DFT results

compound  space group  theory  result
B1 S3 Si1  Cmc2_1  HSE06+D3  calculated smallest direct band-gap energy Eg,dir 2.54 eV; crystallographic density Dx 2.91 g/cc; energy above the lowest-energy combination of other phases 41 meV atom⁻¹
In1 K1 P2 Sn1  R3m  HSE  calculated smallest direct band-gap energy Eg,dir 1.26 eV